Computed values

rVV10 run on Al2Se3 in P3m1, ultrathin sheet, thickness of 2 layers (remark: doubtful) finished: ionization potential = 6.53 eV